{"formula": "Pr2Ni2I", "sg": "Cmcm", "xc": "r2SCAN+rVV10", "density of electronic states at ε_F [per eV per atom]": 0.63}
{"formula": "CaAg4Zn2", "sg": "I4/mmm", "xc": "r2SCAN", "density of electronic states at ε_F [per eV per atom]": 0.36}
{"formula": "ScRh6Sb4", "sg": "P-6m2", "xc": "r2SCAN", "density of electronic states at ε_F [per eV per atom]": 0.54}
{"formula": "La6CTe5", "sg": "C2/m", "xc": "r2SCAN+rVV10", "density of electronic states at ε_F [per eV per atom]": 0.57}
{"formula": "Hg4ZnTe5", "sg": "R3m", "xc": "r2SCAN+rVV10", "density of electronic states at ε_F [per eV per atom]": 0.003}
{"formula": "Ti2V2Mo3", "sg": "R-3m", "xc": "r2SCAN", "density of electronic states at ε_F [per eV per atom]": 0.93}
{"formula": "Ti2SbSe2", "sg": "R-3m", "xc": "r2SCAN+rVV10", "density of electronic states at ε_F [per eV per atom]": 0.89}
{"formula": "Cs3PtP2", "sg": "C2/c", "xc": "r2SCAN+rVV10", "density of electronic states at ε_F [per eV per atom]": 0.13}